At the r²SCAN level, Sc5SiS4 (space group #87) shows a unit-cell parameter a of 8.336 Å, a lattice parameter c of 5.265 Å, a ρ of 3.459 g/cm^3, a ⟨dNN⟩ of 2.611 Å and a shortest interatomic distance of 2.603 Å.
At the HSE06+D3(BJ) level, a neutral Pt-on-S antisite defect (Pt(S)) (site 3 of 6) in Nb2Pt3S6Se4 (space group #156) (45-atom host supercell, chemical potentials taken from the elemental phases) (remark: doubtful: it includes the strain energy of another functional's geometry) shows a formation enthalpy of 1.33 eV.